Crystal  Space group  Case  Theory  Remark  Result
Na8IrPtO8  P4/m  +2.4% uniaxial strain along [110]  PBEsol  -  energy relative to the unstrained cell 1.594 meV/atom; uniaxial stress, positive in tension 1.599 GPa
alpha-CdSO4  Pmn21  +1.5% biaxial strain in the (001) plane  PET-OMAD-S (machine-learned potential)  -  energy relative to the unstrained cell 2.106 meV/atom; mean in-plane stress, positive in tension 1.828 GPa
Bi1 Sb1 Se1 Te2  C2/m  -0.8% isotropic strain within the (100) plane  rev-vdW-DF2  -  energy relative to the unstrained cell 0.989 meV/atom; mean in-plane stress, positive in tension -0.569 GPa
O6 Pb1 Sn1 Sr2  C2/m  +3% isotropic strain within the (001) plane  optB88-vdW  -  energy relative to the unstrained cell 14.24 meV/atom; mean in-plane stress, positive in tension 5.054 GPa
α-quartz germanium dioxide  -  ε_[1-100] = -0.75%, uniaxial  PBEsol  -  energy relative to the unstrained cell 0.201 meV/atom; uniaxial stress, positive in tension -0.353 GPa
zinc-blende boron phosphide  -  -1.5% [111] uniaxial strain, lateral dimensions fixed  PET-OMat-S (machine-learned potential)  -  energy relative to the unstrained cell 3.102 meV/atom; uniaxial stress, positive in tension -5.772 GPa
ZnTe  P6422  +2.25% biaxial strain in the (0001) plane, other dimensions held  PBEsol  -  energy relative to the unstrained cell 8.711 meV/atom; mean in-plane stress, positive in tension 2.483 GPa
yttrium niobate (YNbO4)  P21/c  -1.2% isotropic strain within the (001) plane  PBEsol  -  energy relative to the unstrained cell 3.551 meV/atom; mean in-plane stress, positive in tension -3.438 GPa
Ba4 K1 O1 Sb3  I4/mcm  -0.75% isotropic strain within the (010) plane  SevenNet-l3i5 (machine-learned potential)  -  energy relative to the unstrained cell 0.544 meV/atom; mean in-plane stress, positive in tension -0.305 GPa
Ge1 Si9  Imm2  [100]–[001] shear strain: +6.75%  PET-OMAD-S (machine-learned potential)  -  energy relative to the unstrained cell 17.81 meV/atom; shear stress 4.104 GPa
Cu2InAlO4  P2/m  +0.75% uniaxial strain along [010]  SevenNet-0+D3(BJ) (machine-learned potential)  -  energy relative to the unstrained cell 0.305 meV/atom; uniaxial stress, positive in tension 1.073 GPa
Ge1 N8 Si4 Zr1  R3m  +1% isotropic strain within the (11-20) plane  SevenNet-l3i5+D3(BJ) (machine-learned potential)  -  energy relative to the unstrained cell 2.840 meV/atom; mean in-plane stress, positive in tension 4.712 GPa
Ga3AlO6  Cm  +2% uniaxial strain along [010], other dimensions held  PET-OMat-S+D3(BJ) (machine-learned potential)  -  energy relative to the unstrained cell 4.233 meV/atom; uniaxial stress, positive in tension 6.431 GPa
Hf1 N4 Zr3  P4/mmm  -1.2% isotropic strain within the (001) plane  RPBE  doubtful: it includes the strain energy of another functional's geometry  energy relative to the unstrained cell 13.56 meV/atom
Fe4 O11 Sr4  Cmmm  ε_[001] = -3%, uniaxial  MACE-MPA-0 (machine-learned potential)  -  energy relative to the unstrained cell 8.317 meV/atom; uniaxial stress, positive in tension -6.952 GPa
Ba2 Cu3 O8 Y1  P4/mmm  -2% isotropic strain within the (001) plane  PBE  doubtful  energy relative to the unstrained cell 10.12 meV/atom
nickel germanate (Ni2GeO4)  Fd-3m  -1.6% isotropic strain within the (001) plane  PET-OMat-S (machine-learned potential)  -  energy relative to the unstrained cell 4.629 meV/atom; mean in-plane stress, positive in tension -4.647 GPa
Ga2InBAs4  Pm  +2.4% biaxial strain in the (001) plane  r2SCAN  -  energy relative to the unstrained cell 12.50 meV/atom; mean in-plane stress, positive in tension 3.688 GPa
Cd1 Hg1 Se1 Te1  P3m1  [0001]–[11-20] shear strain: +2.25%  PBEsol  -  energy relative to the unstrained cell 0.490 meV/atom; shear stress 0.230 GPa
Ba2 O9 Sr1 Ti3  Pmm2  ε_[010] = +2%, uniaxial  r2SCAN  -  energy relative to the unstrained cell 3.559 meV/atom; uniaxial stress, positive in tension 4.460 GPa
Ge1 Hf1 O8 Si1 Zr1  I-4  ε_[001] = -2.4%, uniaxial  PET-MAD-S 1.6 (machine-learned potential)  -  energy relative to the unstrained cell 5.152 meV/atom; uniaxial stress, positive in tension -7.031 GPa
Ga4AlAs4Sb  Imm2  -1.2% uniaxial strain along [001]  PBE+D4  -  energy relative to the unstrained cell 0.727 meV/atom; uniaxial stress, positive in tension -0.802 GPa
NaH2AlCO5  Imma  ε_[001] = -1%, uniaxial  PET-OMat-S (machine-learned potential)  -  energy relative to the unstrained cell 0.219 meV/atom; uniaxial stress, positive in tension -0.703 GPa
Se4 Sn1 Zr1  Imma  -1% isotropic strain within the (100) plane  MACE-MPA-0 (machine-learned potential)  -  energy relative to the unstrained cell 1.020 meV/atom; mean in-plane stress, positive in tension -0.593 GPa